DFT (PBEsol) predicts that HfIrGe in Pnma, #62 (r2SCAN cell and atomic positions, with c > a > b) has an average carrier speed at the Fermi level of 2.93 ×10⁵ m/s. r2SCAN meta-GGA gives Pt2Si3 in P63/mmc, #194 (structure optimized with r2SCAN) an average carrier speed at the Fermi level of 9.93 ×10⁵ m/s. r2SCAN meta-GGA gives ZrCo3B2 in R-3m, #166 (structure optimized with r2SCAN) an average carrier speed at the Fermi level of 3.56 ×10⁵ m/s. LAK predicts that LuOs2 in P63/mmc, #194 (structure optimized with r2SCAN) has an average carrier speed at the Fermi level of 3.49 ×10⁵ m/s. DFT (PBEsol) predicts that CuS2 in Pnnm, #58 (at the r2SCAN equilibrium geometry, lattice constants ordered c < a < b) has an average carrier speed at the Fermi level of 6.11 ×10⁵ m/s. DFT (PBEsol) gives B2 YCd in Pm-3m (r2SCAN structure) an average carrier speed at the Fermi level of 4.06 ×10⁵ m/s. LAK predicts that RhPb2 in I4/mcm, #140 (structure optimized with r2SCAN) has an average carrier speed at the Fermi level of 6.59 ×10⁵ m/s. HSE06 hybrid DFT predicts that SrAu3In3 in Pmmn, #59 (r2SCAN-relaxed structure, a < b < c) has an average carrier speed at the Fermi level of 9.38 ×10⁵ m/s. LAK gives NbRh in P2/m (r2SCAN structure, axes b < a < c) (remark: the lattice has imaginary phonons at 295 K in one or more functionals) an average carrier speed at the Fermi level of 4.75 ×10⁵ m/s. DFT (PBEsol) predicts that Re3As7 in Im-3m, #229 (structure optimized with r2SCAN) has an average carrier speed at the Fermi level of 2.00 ×10⁵ m/s. DFT (PBEsol) gives Y4RuCd in F-43m (r2SCAN structure) an average carrier speed at the Fermi level of 1.11 ×10⁵ m/s. DFT (PBEsol) gives CaAu2Ge2 in I4/mmm (r2SCAN structure) an average carrier speed at the Fermi level of 9.60 ×10⁵ m/s. LAK predicts that La5Ru3Al2 in I213, #199 (structure optimized with r2SCAN) has an average carrier speed at the Fermi level of 2.56 ×10⁵ m/s. r2SCAN + SOC gives Nb5Pt3O in P63/mcm, #193 (structure optimized with r2SCAN) an average carrier speed at the Fermi level of 2.90 ×10⁵ m/s. r2SCAN + SOC gives MgCu4In in F-43m (r2SCAN structure) an average carrier speed at the Fermi level of 8.23 ×10⁵ m/s. HSE06 hybrid DFT predicts that TaRuTe4 in Pmn21, #31 (r2SCAN-relaxed structure, a < b < c) (remark: without dispersion, so weakly bound layers or chains may lie too far apart) has an average carrier speed at the Fermi level of 3.87 ×10⁵ m/s. r2SCAN meta-GGA predicts that HfPtGa in P-62c, #190 (structure optimized with r2SCAN) has an average carrier speed at the Fermi level of 2.76 ×10⁵ m/s. r2SCAN + SOC gives MgAgAs-type YAuPb (structure optimized with r2SCAN) (remark: its Fermi surface is small, so slight doping could change this greatly; it has a gap, or nearly one, in some functional, so may be no metal) an average carrier speed at the Fermi level of 2.82 ×10⁵ m/s. r2SCAN meta-GGA predicts that Hf2Be17 in R-3m (r2SCAN structure) has an average carrier speed at the Fermi level of 6.73 ×10⁵ m/s. DFT (PBEsol) predicts that Sn4P3 in R-3m, #166 (structure optimized with r2SCAN) has an average carrier speed at the Fermi level of 8.87 ×10⁵ m/s. DFT (PBEsol) gives CaNiGe in P4/nmm, #129 (structure optimized with r2SCAN) an average carrier speed at the Fermi level of 4.29 ×10⁵ m/s. r2SCAN meta-GGA predicts that MoSn2 in P6222, #180 (structure optimized with r2SCAN) has an average carrier speed at the Fermi level of 3.67 ×10⁵ m/s. LAK predicts that NaTl in Cmcm (r2SCAN structure, axes c < b < a) has an average carrier speed at the Fermi level of 7.77 ×10⁵ m/s. HSE06 hybrid DFT gives Y3ReB7 in Cmcm, #63 (r²SCAN geometry, a < c < b setting) an average carrier speed at the Fermi level of 3.36 ×10⁵ m/s. r2SCAN + SOC gives hexagonal MoP (structure optimized with r2SCAN) an average carrier speed at the Fermi level of 7.04 ×10⁵ m/s. r2SCAN + SOC predicts that SrCd in Pm-3m, #221 (structure optimized with r2SCAN) has an average carrier speed at the Fermi level of 7.50 ×10⁵ m/s. DFT (PBEsol) predicts that Pd3Pb2Se2 in R-3m (r2SCAN structure) has an average carrier speed at the Fermi level of 3.91 ×10⁵ m/s. r2SCAN + SOC gives Mg2Ir5B2As in P4/mbm, #127 (structure optimized with r2SCAN) an average carrier speed at the Fermi level of 5.28 ×10⁵ m/s. DFT (PBEsol) gives RhSn2 in Cmce, #64 (r2SCAN-optimized geometry with lattice parameters b < c < a) an average carrier speed at the Fermi level of 6.24 ×10⁵ m/s. HSE06 hybrid DFT gives Nb3Bi in Pm-3n (r2SCAN structure) an average carrier speed at the Fermi level of 3.81 ×10⁵ m/s. r2SCAN + SOC predicts that MoCo2B4 in Immm, #71 (r2SCAN-relaxed structure, a < b < c) has an average carrier speed at the Fermi level of 4.63 ×10⁵ m/s. r2SCAN meta-GGA gives Ru2Al3 in I4/mmm (r2SCAN structure) an average carrier speed at the Fermi level of 6.70 ×10⁵ m/s.